Computed values

| compound | space group | case | method | remark | result |
|---|---|---|---|---|---|
| CaScCu2Pb2 | P-3m1 | - | r²SCAN+SOC | - | volume 22.0 Å^3/atom |
| Ba-Eu-Sc compound BaEu4Sc | P4/mmm | - | PET-OMat-S (machine-learned potential) | without LO-TO splitting | highest phonon wavenumber at q = 0 (without LO–TO splitting) 148 cm-1 |
| BaNiO3 (barium nickelate) | P6_3mc | [11-20] axis strained uniaxially by -3% | HSE06 | - | calculated bandgap 3.07 eV |
| lanthanum copper germanide (La2Cu3Ge) | Pmm2 | - | HSE06 | - | density of states within about 0.2 eV of the Fermi energy 0.465 states/eV per atom |
| LiCu2VSe3S | Cm | - | PBEsol | - | volume 22.5 Å^3/atom |
| scandium iron oxide (Sc3FeO) | Pm-3m | (111)-plane biaxial strain: -0.5% | r2SCAN | without LO-TO splitting | highest phonon wavenumber at q = 0 (without LO–TO splitting) 462 cm-1 |
| LiTeO3F | C2/m | - | r²SCAN+D3(BJ) | - | formation energy per atom -1.44 eV/atom |
| KRb4CuO2Se | P4/mmm | - | MACE-MPA-0 (machine-learned potential) | - | elastic constant C44 9.20 GPa; Poisson's ratio ν_H in the Hill approximation 0.284; longitudinal sound velocity v_l (polycrystalline) 3.347 km/s; S-wave velocity of the polycrystalline material 1.838 km/s; Debye temperature Θ_D from the average sound velocity 193.8 K |
| Ti2V2Ir | I4/mmm | - | GAM | - | density of states within about 0.2 eV of the Fermi energy 1.075 states/eV per atom |
| sodium niobium telluride (NaNbTe2) | P-6m2 | - | PBEsol | doubtful: the gap is so narrow that the bands may be inverted | hole conductivity effective mass (directional harmonic mean) 0.560 m_0 |
| Na2TiCrSe4 | P2/m | - | r²SCAN+SOC | - | magnetization M 0.50 Bohr magnetons per atom |
| InN | F-43m | +2.4% uniaxial strain along [111], other dimensions held | r2SCAN | - | mean nearest-neighbour distance 2.181 angstrom; shortest In–X distance (X in the first shell) 2.181 angstrom; maximum first-shell In–neighbour separation r_max 2.195 angstrom |